At the ωB97M-V//ωB97X-D3(BJ) level, Br loss from C2F5Br⁺ to give C2F5⁺ in the gas phase (parent molecule: bromopentafluoroethane) (remark: not checked against measurements) shows an energy of dissociation at 0 K of 0.79 eV.
At the ωB97M-V//ωB97X-D3(BJ) level, the reaction W(CO)(NO)⁺(g) → W(NO)⁺(g) + CO(g) (remark: not checked against measurements; unsure, as CCSD(T) disagrees; a ground state's spin is unsure; spin-contaminated) shows an energy of dissociation at 0 K of 2.12 eV.